Computed values

Al diffusion along the Σ5 (310)[001] symmetric tilt grain boundary in bcc Mo was studied in r2SCAN (remark: this method missed its lab check), where its ΔE$_{seg}$ (reference: most stable solute site in bulk Mo, negative = segregation favored) equals -0.14 eV.